First-principles data

Calculations on ordered In0.625Ga0.375S in Cm, no. 8 with r2SCAN+D3(BJ) (remark: doubtful: it includes the strain energy of another functional's geometry) yield an enthalpy of mixing ΔH_mix from the P63/mmc end members GaS and InS of 19.48 meV per atom.

With DFT (LDA), we obtain for ordered In0.875Ga0.125S in Cm, no. 8 (remark: doubtful: it includes the strain energy of another functional's geometry) an enthalpy of mixing ΔH_mix from the P63/mmc end members GaS and InS of 9.799 meV per atom.